First-principles data

r²SCAN+D3(BJ) predicts that CS2 (Pnma) has a volume of 26.0 Å³ per atom. r2SCAN predicts that Co2CuMg2O5 (Amm2, #38) has a volume of 10.2 Å³ per atom.